1. cubic Y2O3 in Ia-3, complex formed by a Ge substitutional on Y and a Ca substitutional on Y (Ge_{Y}–Ca_{Y}), charge +2, spin 1, on the Y site with 6 O at a mean 2.28 Å and the Y site with 6 O at a mean 2.28 Å, about C1 symmetry, nucleus: Ge with 4 O at 1.78 to 1.80 Å, part of the defect, 2.91 Å from the atom with the most spin: PBEsol on HSE06 geometries (remark: the isotropic part lacks core polarization) a_iso(⁷³Ge) 2.02 MHz, b(⁷³Ge) (hyperfine tensor with A∥ = a + 2b) -0.05 MHz
2. zincblende SiGe in F-43m, Ta substitutional on Si (Ta_{Si}), an ordered alloy, charge 0, spin 1/2, about D2d symmetry, nucleus: Ge with 3 Si at 2.39 to 2.40 Å and 1 Ta at 2.53 Å, 2.53 Å from the atom with the most spin, mean of 4 alike: r2SCAN on HSE06 geometries (remark: the isotropic part lacks core polarization) a_iso(⁷³Ge) 12.0 MHz, b(⁷³Ge) (hyperfine tensor with A∥ = a + 2b) 0.53 MHz
3. diamond-cubic Ge in Fd-3m, Au on Ge's site, at the measured lattice, charge -2, spin 1/2, about Cs symmetry, nucleus: Ge with 3 Ge at 2.43 to 2.46 Å and 1 Au at 2.45 Å, with the most spin: DD-PBE0 on HSE06 geometries (remark: sensitive to the k-mesh; rough, as it's sensitive to the k-mesh; the isotropic part lacks core polarization) a_iso(⁷³Ge) -75.9 MHz, b(⁷³Ge) (hyperfine tensor with A∥ = a + 2b) -8.25 MHz
4. rutile GeO2 in P42/mnm, Si on Ge's site next to a vacancy of Ge, charge -2, spin 1, about C1 symmetry, nucleus: Ge with 6 O at 1.85 to 1.91 Å, 1.91 Å from the atom with the most spin: DD-PBE0 on HSE06 geometries (remark: the isotropic part lacks core polarization) a_iso(⁷³Ge) 5.76 MHz, b(⁷³Ge) (hyperfine tensor with A∥ = a + 2b) -0.12 MHz